ScTe (scandium monotelluride) in P6$_3$/mmc, (10$\bar{1}$1) face, a half layer of Te termination above Te and Sc
functional: r²SCAN
outward shift δz of outer Te atoms with respect to mid-slab: 0.08 Å

BaRuZn2Ga in P4/mmm, (100) surface, ending in half a plane of BaZn over RuZnGa
functional: r²SCAN
outward shift δz of outer Ba atoms with respect to mid-slab: -0.47 Å
outward shift δz of outer Zn atoms with respect to mid-slab: -0.01 Å

(0 1 2) BaSbSe$_2$F surface in P$\bar{1}$, SbSe (out of SbSe$_2$) termination above Se (out of SbSe$_2$) and Ba
functional: r2SCAN+rVV10
outward shift δz of outer Sb atoms with respect to mid-slab: -0.07 Å
outward shift δz of outer Se atoms with respect to mid-slab: -0.04 Å

Sr2Ca2As2O in I4/mmm, (110) surface, ending in half a plane of Ca over Sr2As2O
functional: r2SCAN+rVV10
outward shift δz of outer Ca atoms with respect to mid-slab: -0.35 Å

HgF$_2$ (mercury(II) fluoride) in Fm$\bar{3}$m, (1 1 0) face, a half layer of HgF$_2$ termination above HgF$_2$
functional: r²SCAN
outward shift δz of outer F atoms with respect to mid-slab: 0.26 Å
outward shift δz of outer Hg atoms with respect to mid-slab: 0.17 Å

LaB$_6$ (lanthanum hexaboride) in Pm$\bar{3}$m, (1 0 0) face, a half layer of La termination above B
functional: r²SCAN
outward shift δz of outer La atoms with respect to mid-slab: -0.23 Å

(10$\bar{1}$0) SrRh$_2$O$_6$ surface in P$\bar{3}$1m, a half layer of SrO$_2$ termination above Rh
functional: r²SCAN
outward shift δz of outer Sr atoms with respect to mid-slab: -0.48 Å
outward shift δz of outer O atoms with respect to mid-slab: -0.08 Å

(1 0 3) Ti$_2$Cu$_3$ surface in I4/mmm, a half layer of Cu termination above Ti, Cu and Cu
functional: r²SCAN
outward shift δz of outer Cu atoms with respect to mid-slab: -0.10 Å